Calculated properties

[r2SCAN meta-GGA] Mg2CuGa4 (214) in #123: work function φ = 3.82 eV
[r2SCAN+rVV10] HgCd2 (100) in #139: work function φ = 4.10 eV
[r2SCAN meta-GGA] Zr3TiN4 (101) in #12: work function φ = 2.25 eV
[r2SCAN meta-GGA] Ni4O5 (130) in #87: work function φ = 4.94 eV
[DFT (PBEsol)] Ta6InSb (211) in #200: work function φ = 4.07 eV
[r2SCAN meta-GGA] Rh5Si3 (100) in #55: work function φ = 4.57 eV
[r2SCAN+rVV10] Nd2BiO2 (105) in #139: work function φ = 3.53 eV
[r2SCAN+rVV10] TaIrSi (110) in #216: work function φ = 4.48 eV
[r2SCAN meta-GGA] Nb19Ge5 in Pmmm, (123) surface: work function φ = 3.83 eV
[r2SCAN meta-GGA] CaRh2P2 in I4/mmm, (001) surface: work function φ = 2.52 eV
[r2SCAN meta-GGA] SrCaGa4 (0001) in #191: work function φ = 1.73 eV
[r2SCAN meta-GGA] MgNbB4 (0001) in #191: work function φ = 3.67 eV
[r2SCAN meta-GGA] ZrTi2 (11-20) in #191: work function φ = 4.14 eV
[r2SCAN meta-GGA] Sm2Au9Al3 (010) in #15: work function φ = 3.88 eV
[r2SCAN meta-GGA] DyAlB4 (221) in #65: work function φ = 3.98 eV
[r2SCAN+rVV10] Sc2MgAl5 (111) in #123: work function φ = 3.98 eV